r2SCAN run on orthorhombic Ir3Si4 [Pnma, #62], at 300 K finished: phonon frequency below which 50% of the heat is carried for a grain size of 100 nm = 79 cm-1, phonon frequency below which 90% of the heat is carried for a grain size of 100 nm = 150 cm-1
r2SCAN run on Gd2OSe2 [Pnma], at 300 K finished: phonon frequency below which 50% of the heat is carried for a grain size of 100 nm = 54 cm-1, phonon frequency below which 90% of the heat is carried for a grain size of 100 nm = 156 cm-1
r2SCAN run on rhombohedral OsSr3LiO6 [R-3c, #167], at 300 K finished: phonon frequency below which 50% of the heat is carried for a grain size of 100 nm = 71 cm-1, phonon frequency below which 90% of the heat is carried for a grain size of 100 nm = 194 cm-1
r2SCAN run on monoclinic AlCs2P3O10 [P21/c, #14], at 600 K finished: phonon frequency below which 50% of the heat is carried for a grain size of 100 nm = 45 cm-1, phonon frequency below which 90% of the heat is carried for a grain size of 100 nm = 494 cm-1
r2SCAN run on triclinic Li4P2O7 [P-1, #2], at 600 K finished: phonon frequency below which 50% of the heat is carried for a grain size of 100 nm = 67 cm-1, phonon frequency below which 90% of the heat is carried for a grain size of 100 nm = 233 cm-1
r²SCAN+U run on triclinic Ni9ZnO10 [P-1, #2], at 300 K finished: phonon frequency below which 50% of the heat is carried for a grain size of 100 nm = 121 cm-1, phonon frequency below which 90% of the heat is carried for a grain size of 100 nm = 283 cm-1
r²SCAN+rVV10 run on Pd2CrO6 [P-1], at 300 K finished: phonon frequency below which 50% of the heat is carried for a grain size of 100 nm = 120 cm-1, phonon frequency below which 90% of the heat is carried for a grain size of 100 nm = 242 cm-1
r2SCAN run on distorted perovskite HfCaS3, at 600 K finished: phonon frequency below which 50% of the heat is carried for a grain size of 100 nm = 49 cm-1, phonon frequency below which 90% of the heat is carried for a grain size of 100 nm = 148 cm-1